Formula; Case; Theory; Remark; ΔWF upon coating [eV]
bare Cu(111); ordered monolayer of the carboxylic acid C12H22O2 (R-COOH → RCOO* + ½ H2, R = undec-10-enyl), 3.64 molecules per nm², 1 per cell; r2SCAN+rVV10 on rev-vdW-DF2 geometries; "this kind of calculation missed its lab check; such changes were mostly too negative"; -0.72